According to HSE06, tetragonal ordered MgS<sub>0.2</sub>Se<sub>0.8</sub> (#139) (biaxial ε<sub>∥</sub> = -1.5%, (001) plane) has a computed smallest direct gap of 3.171 eV.
According to PBEsol, La2PSe (P4/mmm) has a bulk modulus of 80 GPa.
At the HSE06 level, rhombohedral Al<sub>3</sub>As<sub>5</sub>BGa (#160) (biaxial ε<sub>∥</sub> = -0.75%, (0001) plane) (remark: without LO-TO splitting) shows a highest zone-center phonon frequency of 647 cm⁻¹.
According to PBEsol, orthorhombic PtRb<sub>2</sub>Te<sub>2</sub> (#71) has a lowest optical phonon at the zone centre (negative if imaginary) of 42.26 cm⁻¹, a mean electronic relative permittivity of 7.001 and a long-wavelength refractive index (mean over directions) of 2.646.